Calculated properties

At the binary-encounter-Bethe (BEB) theory on G0W0 levels//ωB97X-D3(BJ) level, gaseous AlClBr (name: bromochloroaluminium) (remark: this method missed its lab check) shows a peak total electron-impact ionization cross section of 10.9 Å².